First-principles data

At the r²SCAN+rVV10 level, a V_{Se}^0 center (site 1 of 3) in LiTi3Se6 (P-3m1) (30-atom cell) shows a DOS near E_F (about ±0.4 eV) of 0.501 states/eV per atom.
At the DFT (PBEsol) level, a Sn_{Cu}^0 center in CoCuSn2 (P-3m1) (36-atom cell) shows a DOS near E_F (about ±0.4 eV) of 0.582 states/eV per atom.
According to r2SCAN meta-GGA, the (11-20) surface of NiAs-type CrTe (P63/mmc) (6.1 Å film) has a DOS near E_F (about ±0.4 eV) of 0.355 states/eV per atom, a spin polarization ratio near the Fermi energy of 82.07 % and a largest on-site spin moment of 3.724 μ_B.
According to DFT-LDA, a Ta_{Nb} center in ScNbIr6B (F-43m) (1 in 4) has a DOS near E_F (about ±0.4 eV) of 0.416 states/eV per atom.
According to DFT (PBEsol), Sc substituting for Ca in Li4CaCdGe2 (R-3m) (1 in 4) has a DOS near E_F (about ±0.4 eV) of 0.265 states/eV per atom.
At the DFT (PBEsol) level, a Zn_{Co} center in FeCoPtNi (Pmmm) (25% Zn) shows a DOS near E_F (about ±0.4 eV) of 0.800 states/eV per atom, a spin polarization ratio near the Fermi energy of -43.00 %, a net spin magnetization integrated over the cell of 20.16 μ_B and a largest on-site spin moment of 2.850 μ_B.
According to SCAN, ordered Hf0.75Ti0.25N (R-3m) has a DOS near E_F (about ±0.4 eV) of 0.322 states/eV per atom.
At the r2SCAN meta-GGA level, VMoC (Cm) (under +1% of biaxial strain in the (11-20) plane) shows a DOS near E_F (about ±0.4 eV) of 0.499 states/eV per atom.